DFT results

Crystal	Symmetry	Case	Method	Remark	Result
platinum	Fm-3m	coherent twin boundary on (111), stretched by 3% perpendicular to the plane, with the work term for that constant stress included	r²SCAN	rough	expansion normal to the fault plane 0.05 Å
midpoint of 1/3[1-100] slip on (0001) in random hcp Ru0.75Re0.25	-	neglecting segregation	r²SCAN	rough	expansion normal to the fault plane 0.11 Å
boron nitride	F-43m	coherent twin boundary on (111), rotation twin, stretched equally by 2% along both in-plane directions	r²SCAN	-	expansion normal to the fault plane 0.021 Å; potential energy offset for electrons across the fault, cation-face side minus anion-face side 0.053 eV
zinc telluride	F-43m	intrinsic stacking fault on (111)	r²SCAN	-	expansion normal to the fault plane 0.035 Å; potential energy offset for electrons across the fault, cation-face side minus anion-face side -0.018 eV
the midpoint of the slip by 1/6[11-2] on (111) in a random fcc Al0.917Zn0.083 alloy	-	without segregation	r²SCAN	rough	expansion normal to the fault plane 0.12 Å
the midpoint of the slip by 1/2[1-11] on (110) in a random bcc Mo0.5Ta0.5 alloy	-	without segregation	r²SCAN	rough	expansion normal to the fault plane 0.21 Å
ZnSe	F-43m	coherent twin boundary on (111), a rotation twin, with 10×10²⁰ free holes per cm³	r²SCAN	-	expansion normal to the fault plane 0.016 Å
beryllium selenide	F-43m	coherent twin boundary on (111), rotational twin	r²SCAN	-	expansion normal to the fault plane 0.017 Å; potential energy offset for electrons across the fault, cation-face side minus anion-face side -0.005 eV
I2 intrinsic stacking fault on (0001) in a random hcp Ru0.917Mo0.083 alloy	-	neglecting segregation	r²SCAN	rough	expansion normal to the fault plane 0.08 Å
cadmium selenide	P6_3mc	extrinsic stacking fault on (0001)	r²SCAN	-	expansion normal to the fault plane 0.003 Å; potential energy offset for electrons across the fault, cation-face side minus anion-face side -0.081 eV
gallium nitride	P6_3mc	prismatic stacking fault on (11-20), R = 1/2[1-101]	r²SCAN	-	expansion normal to the fault plane 0.185 Å
titanium aluminide	P4/mmm	coherent twin boundary on (111)	r²SCAN	rough	expansion normal to the fault plane -0.01 Å
carbon	Fd-3m	coherent twin boundary on (111), 3% out-of-plane compression, with work against the resulting constant stress counted in the energy	r²SCAN	-	expansion normal to the fault plane 0.033 Å
beryllium telluride	F-43m	antiphase boundary on (110)	r²SCAN	-	expansion normal to the fault plane 0.026 Å
molybdenum	Im-3m	midpoint of the slip by 1/2[1-11] on (110), short repeat cell	r²SCAN	rough	expansion normal to the fault plane 0.18 Å
GaNi3	Pm-3m	antiphase boundary on (001), R = 1/2[110]	r²SCAN	rough	expansion normal to the fault plane -0.08 Å
aluminum arsenide	F-43m	inclusion of four hexagonally stacked layers on (111), for the two interfaces together	r²SCAN	-	expansion normal to the fault plane 0.048 Å; potential energy offset for electrons across the fault, cation-face side minus anion-face side 0.098 eV
vanadium disilicide	P6_222	stacking fault on (0001), R = 1/6[2-1-10]	r²SCAN	rough	expansion normal to the fault plane 0.08 Å
InAs	P63mc	prismatic stacking fault on (11-20), with a shift of 1/2[1-101]	r²SCAN	-	expansion normal to the fault plane 0.29 Å
scandium trialuminide	Pm-3m	coherent twin boundary on (111), 3% out-of-plane compression, with work against the resulting constant stress counted in the energy	r²SCAN	rough	expansion normal to the fault plane -0.05 Å
intrinsic stacking fault on (111) in a random diamond-cubic Si0.5Ge0.5 alloy	-	neglecting segregation	r²SCAN	-	expansion normal to the fault plane 0.038 Å
boron arsenide	F-43m	coherent twin boundary on (111), rotational twin	r²SCAN	-	expansion normal to the fault plane 0.021 Å; potential energy offset for electrons across the fault, cation-face side minus anion-face side -0.027 eV
the I2 stacking fault on (0001) in a random wurtzite Ga0.75In0.25N alloy	-	without segregation	r²SCAN	-	expansion normal to the fault plane 0.016 Å
silicon carbide	P6_3mc	triple Shockley stacking fault (5,3) on (0001), 4H, Zhdanov sequence along the outward normal of the Si face	r²SCAN	-	expansion normal to the fault plane -0.015 Å; potential energy offset for electrons across the fault, cation-face side minus anion-face side -0.258 eV